Computed values

tetragonal hafnium oxide(100) surface, 7.1 Å film by r2SCAN meta-GGA → E_surf 1.26 J m-2
HfGeO4 (hafnium germanate) (No. 88), (001) facet, 5.3 Å film by MACE-MPA-0 (machine-learned potential) → E_surf 0.86 J m-2
alpha-iron(111) surface, 5.6 Å film by DFT (PBEsol) → E_surf 3.23 J m-2 [lab value: Fe (bcc, Im-3m): mean surface energy = 2.1 J/m²]
YNi2B2C (yttrium nickel borocarbide) (No. 139), (100) facet, 7.1 Å film by DFT-LDA → E_surf 2.67 J m-2
MgO (Fm-3m), (001) surface, 4.3 Å film by MACE-MPA-0 (machine-learned potential) → E_surf 0.73 J m-2 [lab value: surface energy = 1.2 J/m² ((001) face, extrapolated to 0 K, cleavage or contact angle)]
TaSiC2(11-20) surface (No. 160), 4.8 Å film by DFT (PBE) → E_surf 1.87 J m-2
Mg3ZnO4 (P4/mmm), (110) surface, 4.2 Å film by DFT (PBEsol) → E_surf 0.94 J m-2
NaTl-type LiZn(111) surface, 7.1 Å film by PET-MAD-S 1.6 (machine-learned potential) → E_surf 0.68 J m-2
MoSn2(0001) surface (No. 180), 9.9 Å film by PET-MAD-S 1.6+D3(BJ) (machine-learned potential) → E_surf 1.39 J m-2
rock-salt titanium nitride(110) surface, 8.9 Å film by WC (remark: doubtful: it includes the strain energy of another functional's geometry) → E_surf 2.92 J m-2
TiNiGeSi(100) surface (No. 31), 7.6 Å film by MACE-MPA-0 (machine-learned potential) → E_surf 1.31 J m-2
TiIrO4(010) surface (No. 65), 12.9 Å film by PBEsol+U (remark: doubtful: it includes the strain energy of another functional's geometry) → E_surf 1.04 J m-2
Al2O3 (alumina) (No. 148), (11-20) facet, 9.6 Å film by DFT-LDA (remark: doubtful: it includes the strain energy of another functional's geometry) → E_surf 2.32 J m-2 [lab value: Al2O3 (phase not stated): mean surface energy = 0.905 J/m² (polycrystal)]
SnGe2S3 (P3m1), (11-20) surface, 3.8 Å film by DFT (PBEsol) → E_surf 0.20 J m-2
Fe3Co3NiPd2(10-10) surface (No. 157), 7.7 Å film by EAM (force field) → E_surf 1.91 J m-2
vacancy-ordered double perovskite Cs2MoCl6 (Fm-3m), (111) surface, 6.1 Å film by r2SCAN meta-GGA (remark: doubtful: it includes the strain energy of another functional's geometry) → E_surf 0.07 J m-2
rock-salt NaCl (Fm-3m), (110) surface, 8.0 Å film by DFT (PBE) → E_surf 0.31 J m-2 [lab value: NaCl (Fm-3m): surface energy = 0.3 J/m² (in air, splitting)]
ordered Mg0.6Zn0.4O(100) surface (No. 12), 17.3 Å film by MACE-MPA-0 (machine-learned potential) → E_surf 2.19 J m-2
NiCuSb2(10-10) surface (No. 164), 10.5 Å film by DFT (PBEsol) → E_surf 0.87 J m-2
NbAs2 (niobium diarsenide) (No. 12), (100) facet, 12.1 Å film by DFT-LDA → E_surf 1.78 J m-2
AgCuAl2(110) surface (No. 99), 4.0 Å film by DFT (PBEsol) (remark: doubtful: it includes the strain energy of another functional's geometry) → E_surf 1.20 J m-2
WGeSi (Cmcm), (001) surface, 4.6 Å film by r2SCAN meta-GGA (remark: doubtful: it includes the strain energy of another functional's geometry) → E_surf 2.01 J m-2
MgWO4 (magnesium tungstate) (No. 141), (110) facet, 4.8 Å film by DFT-LDA (remark: doubtful: it includes the strain energy of another functional's geometry) → E_surf 0.81 J m-2
CaF2-type cobalt disilicide(110) surface, 9.4 Å film by DFT (PBEsol) → E_surf 2.00 J m-2
CoFe(010) surface (No. 65), 11.9 Å film by EAM (force field) → E_surf 1.77 J m-2
CsSbO2(001) surface (No. 15), 9.4 Å film by DFT (PBEsol) → E_surf 0.29 J m-2
InScO3(11-20) surface (No. 161), 8.2 Å film by MACE-MPA-0 (machine-learned potential) → E_surf 1.31 J m-2
TiPdSi2(010) surface (No. 11), 5.3 Å film by DFT-LDA (remark: doubtful: it includes the strain energy of another functional's geometry) → E_surf 1.80 J m-2
ordered Hf0.5Zr0.5C(10-10) surface (No. 166), 5.7 Å film by DFT (PBE) (remark: doubtful: it includes the strain energy of another functional's geometry) → E_surf 3.88 J m-2
ordered Hf0.5Zr0.5Si(010) surface (No. 11), 7.6 Å film by PET-OMat-S (machine-learned potential) → E_surf 1.82 J m-2
Si5C(100) surface (No. 44), 7.1 Å film by SCAN (remark: doubtful: it includes the strain energy of another functional's geometry) → E_surf 1.49 J m-2
Sc2BC2(110) surface (No. 139), 4.7 Å film by DFT-LDA (remark: doubtful: it includes the strain energy of another functional's geometry) → E_surf 1.53 J m-2